Computed values

## ScB4P5 [I-4, no. 82]
DFT (PBEsol) results
energy of formation: -0.24 eV per atom

## YScAlN3 [Imm2, no. 44]
DFT-LDA results
remark: doubtful: it includes the strain energy of another functional's geometry
energy of formation: -1.78 eV per atom